Computed values

MnP-type IrSi (Pnma), (011) surface by learned potential, on a structure that it relaxed and DFT didn't -> ΔE_H* (MLFF energy and relaxation, not DFT-relaxed) -0.49 eV, ΔE_O* (MLFF energy and relaxation, not DFT-relaxed) 0.37 eV, hydrogen adsorption energy minus oxygen adsorption energy from a machine-learning force field (MLFF), on an MLFF-optimised structure not optimised by DFT -0.86 eV